DFT results

| Compound | Space group | System | Method | Remark | Result |
|---|---|---|---|---|---|
| an adlayer of atomic P on Mo(110) | - | 1.12 nm² cell | RPBE//rev-vdW-DF2 | - | mean formation energy per adsorbate (14.3 per nm², against PH3(g) and H2(g)) -0.90 eV; mean formation energy per adsorbate (15.2 per nm², against PH3(g) and H2(g)) -0.80 eV |
| Ir3Sn7 | Im-3m | cell and coordinates from the r²SCAN meta-GGA | PBEsol + Boltzmann transport with a constant mean free path | not checked against measurements | transverse orbital magnetoresistance Δρ/ρ (averaged over three axes, with field times mean free path at 100 T nm) 4.6 %; transverse orbital magnetoresistance Δρ/ρ (averaged over three axes, with field times mean free path at 1000 T nm) 170 %; longitudinal orbital magnetoresistance Δρ/ρ (averaged over three axes, with field times mean free path at 100 T nm) 1.7 %; longitudinal orbital magnetoresistance Δρ/ρ (averaged over three axes, with field times mean free path at 1000 T nm) 8.5 % |
| amorphous InGaZnO_x (In/Ga/Zn molar ratio 2/1/1) | - | In atom (bonded to 6 O; 3.75 Å from the defect) at interstitial H (charge -1; as a hydroxyl; nearest metals Ga at 2.4 Å, In at 2.7 Å, In at 2.9 Å, Zn at 2.9 Å and In at 3.1 Å) | LAK on r2SCAN geometries | such values missed their lab check, which had only other elements; a learned potential made the glass; the structure isn't a minimum in HSE06; it may ionize in a larger cell; metals trap two of the electrons, and in HSE06 such forms are almost never as stable as charge +1; includes a lasting rearrangement of the glass; the sign means little, as η is near 1 | quadrupole coupling C_Q of ¹¹⁵In 124 MHz |
| [In(C3H5NO2S)(H2O)4]+ in water | - | distorted octahedral, singlet, ligand bound by 1 amine N and 1 thiol S; ligand, in any protonation state: L-cysteinate | ωB97M-V/SMD//B3LYP-D4 with no outer waters | - | HOMO energy -8.850 eV; LUMO energy (may be a diffuse state) 0.090 eV; continuum solvation energy -511.9 kJ/mol; dipole moment (about the center of mass) 27.61 D |
| [Cu(H2O)6]²⁺ + C4H2O4²⁻ = [Cu(C4H2O4)(H2O)3] + 3 H2O (aqueous) | - | ligand, in any protonation state: maleate | r2SCAN-D4/SMD//B3LYP-D4 with no outer waters | the same calculation in ωB97M-V/SMD missed its lab check; the method's mean absolute error on like measurements is 8.8 log units | log10 of the binding constant at 25 °C 18.1 |
| van der Waals stack of 3 WS2 monolayers in AbA/BcB/AbA registry | - | stacking listed bottom to top, anions in uppercase, symmetric dual-gate doping, electronic temperature 300 K, fixed atomic positions | DFT-LDA | not checked against measurements | share of the carriers on layer 1 from the bottom with 3×10¹³ holes per cm² 0.22; share of the carriers on layer 2 from the bottom with 3×10¹³ holes per cm² 0.56; share of the carriers on layer 3 from the bottom with 3×10¹³ holes per cm² 0.22; share of the carriers on layer 1 from the bottom with 1×10¹³ holes per cm² 0.20; share of the carriers on layer 2 from the bottom with 1×10¹³ holes per cm² 0.59; share of the carriers on layer 3 from the bottom with 1×10¹³ holes per cm² 0.20 |
| α-AlF3(01-12) at its sixfold-coordinated site | - | ligand transfer F* + SiCl4 → Cl* + SiFCl3, which hands Cl to a top Al atom (originally bonded to 6 F; already with 2 Cl in place of as many F), 1.92 nm² surface cell | r2SCAN+rVV10 | the saddle covers only part of the step | Bader charge of the reacting F atom at the transition state -0.90 e; Bader charge of the reacting Si atom at the transition state 3.03 e; Bader charge of the reacting Cl atom at the transition state -0.74 e |
| Mg/Si co-doped rocksalt GaN with 25% Mg and 25% Si on the cation sites | - | stress-free, Ga24Mg12Si12N48 SQS supercell, one configuration | GGA-PBEsol | not checked against measurements | lattice constant a 4.177 Å |
| bare Ru(0001) surface | - | C atom (in C8H20N2Si; bonded to 2 H, N and C; one of 4 alike) of reacted SiH2(NEt2)2 (split into C8H20N2Si (on Ru) and 2 × H (on Ru)), at a coverage of 0.63/nm² | r2SCAN ΔSCF on r2SCAN+rVV10 geometries | not checked against measurements; other products may be lower | core-level C 1s binding-energy shift (relative to C bonded to 2 H, N and C in gaseous SiH2(NEt2)2, after adding the adsorbate-free surface's work function) -0.89 eV; initial-state part of the C 1s shift (relative to C bonded to 2 H, N and C in gaseous SiH2(NEt2)2, after adding the adsorbate-free surface's work function) 1.51 eV; final-state (screening) part of the C 1s shift (relative to C bonded to 2 H, N and C in gaseous SiH2(NEt2)2, after adding the adsorbate-free surface's work function) -2.40 eV |
| ZnO | - | Te_O defect, defect charge of 0 | r²SCAN | such values missed their lab check | initial-state O 1s binding-energy shift from the perfect crystal (mean over 3 atoms 3.3 Å from the defect's centre) -0.12 eV; initial-state O 1s binding-energy shift from the perfect crystal (mean over 7 atoms 3.4 Å from the defect's centre) -0.02 eV; initial-state O 1s binding-energy shift from the perfect crystal (one atom 5.1 Å from the defect's centre) 0.15 eV |
| amorphous Ta2O5 (4.7 OH per nm²) that has undergone O-H* + MoO2Cl2 → O-MoO2Cl* + HCl | - | H2 adsorbed, 1.27 nm² supercell | transition-state theory on optB88-vdW//r2SCAN+rVV10 | not checked against measurements; one patch of a glass that a learned potential made; the precursor's own reaction is doubtful; the reference surface relaxed to a lower form; the slab has a lower form | log10 of the rate constant of molecular desorption in s⁻¹ (250 °C) 13.0; log10 of the rate constant of molecular desorption in s⁻¹ (350 °C) 13.0; log10 of the rate constant of molecular desorption in s⁻¹ (450 °C) 12.9 |
| w-Al0.67Sc0.33N:La with La at 8.33% of cation sites | - | (0001) film, +3% epitaxial strain, one Al28Sc16La4N48 SQS supercell | GGA-PBEsol | not checked against measurements | longitudinal sound speed along c at open circuit 7.55 km/s |
| the gas-phase reaction SiCl(NMe2)3 → Si(NMe2)3 + Cl | - | - | CCSD(T)//PBE0-D3(BJ) | - | bond dissociation enthalpy at 298 K 492.7 kJ/mol |
| the gas-phase reaction Si(NMe2)3(OSiH3) → Si(NMe2)3 + OSiH3 | - | - | ωB97M-V//PBE0-D3(BJ) | not checked against measurements | bond dissociation enthalpy at 298 K 589.3 kJ/mol; Gibbs energy of reaction at 298 K and 1 bar 534 kJ/mol; Gibbs energy of reaction at 500 K and 1 bar 495 kJ/mol; Gibbs energy of reaction at 700 K and 1 bar 456 kJ/mol |
| the reaction H2* → 2 H* on Rh(111) precovered with 7.9 O per nm² | - | 1.01 nm² cell | harmonic transition-state theory on optB88-vdW//rev-vdW-DF2 | the same calculation in rev-vdW-DF2 missed its lab check on clean surfaces' barriers; the layer rearranges into a higher form than its reference, and a lower one may exist; the search may have missed a lower arrangement of the layer; getting through the layer probably has a higher barrier | log10 of the forward rate constant in s⁻¹ (200 °C) 6.9; log10 of the forward rate constant in s⁻¹ (300 °C) 7.5; log10 of the forward rate constant in s⁻¹ (400 °C) 7.9; log10 of the backward rate constant in s⁻¹ (300 °C, per site at unit coverages) 9.2; log10 of the reaction probability per collision from the gas (300 °C, if the layer doesn't block it) -3.9 |
| gas-phase reaction Zr(NMe2)4(NH3) → Zr(NMe2)4 + NH3 | - | - | PBE0-D3(BJ) | - | Zr-N distance to the leaving ligand in the reactant 2.551 Å; total Wiberg-Mayer bond order to the leaving ligand 0.23; relaxed force constant of the bond that breaks 50 N/m; Bader charge on the leaving ligand in the reactant 0.04 e; electronic dissociation energy to unrelaxed fragments 73 kJ/mol |
| single gas-phase pair of neutral Zr and Cs atoms | - | pair energy minus the sum of the isolated-atom energies, lowest state found | scalar-relativistic LDA | not checked against measurements | interaction energy (0.35 Å apart) 8423.8 eV; interaction energy (0.4 Å apart) 5780.0 eV; interaction energy (0.45 Å apart) 4150.6 eV; interaction energy (0.5 Å apart) 3086.7 eV; interaction energy (0.6 Å apart) 1778.7 eV; interaction energy (0.7 Å apart) 1037.8 eV |
| Si-Ge bond breaking by F⁻(aq) in SiGe modeled as a SiH3-GeH3 cluster | - | 3 additional explicit water molecules, 1 M etchant, associative mechanism | LC-ωPBE-D3(BJ)/SMD//B3LYP-D4 | this method missed its lab check | Gibbs energy of the product complex relative to the separated reactants (25 °C) -16.3 kJ/mol |
| an interstitial N2 molecule in amorphous In-Zn oxide (In:Zn = 5:1) | - | at a site beside a void where it rests at charge 0 as an N2 molecule, with N bonded to In at 2.53 Å, and N bonded to no metal, Fermi level at the conduction band minimum, against N2 gas | r²SCAN | a learned potential made the glass; not checked against measurements; without dispersion; one site in one model | formation energy (charge 0) 0.90 eV |
| gas-phase dissociative ionization e⁻ + SeCl(NEtMe) → SeCl + NEtMe⁺ (rearranged) + 2 e⁻ | - | - | r2SCAN-D4//ωB97X-D3(BJ) | not checked against measurements | thermochemical threshold energy at 0 K 7.54 eV |
| Y-substituted Pbca Hf0.5Zr0.5O2 (antipolar orthorhombic), Y/(all cations) = 6.25%, compensating O vacancy site fraction = 1.56% | - | Hf15Zr15Y2O63 SQS supercell, one configuration, matched to the polar phase's (001) plane at 0% biaxial strain, own lowest-energy orientation | r2SCAN+rVV10 | - | effective coordination number of Y 6.4; mean bond length of Y 2.259 Å; effective coordination number of Hf 6.8; mean bond length of Hf 2.136 Å; effective coordination number of Zr 6.7; mean bond length of Zr 2.149 Å |
| dissociation step *SiH3SiHSiH3 → *SiH3SiH + *SiH3 on the (111) facet of NiSi terminated by both Ni and Si | - | - | harmonic transition-state theory on RPBE//rev-vdW-DF2 | an earlier saddle may be higher | log10 of the forward rate constant in s⁻¹ (200 °C) 5.1; log10 of the forward rate constant in s⁻¹ (300 °C) 6.4; log10 of the forward rate constant in s⁻¹ (400 °C) 7.3; log10 of the backward rate constant in s⁻¹ (300 °C, per site at unit coverages) 2.0 |
| fragmentation of an isolated SiH3SiH molecule into SiH⁻ and SiH3 upon electron attachment | - | - | r2SCAN-D4//ωB97X-D3(BJ) | not checked against measurements | thermochemical threshold energy at 0 K 1.02 eV |
| the reaction cyclo[CH2CH2CH2CH2CH2CH2CH2CH2]* → cyclo[CH2CH2CH2CH2CH2CH2CH2CH]* + H* on Cu(111) | - | - | harmonic transition-state theory on RPBE//rev-vdW-DF2 | the reactant is unbound in this method, so this means little | log10 of the forward rate constant in s⁻¹ (200 °C) -5.0; log10 of the forward rate constant in s⁻¹ (300 °C) -1.9; log10 of the forward rate constant in s⁻¹ (400 °C) 0.3 |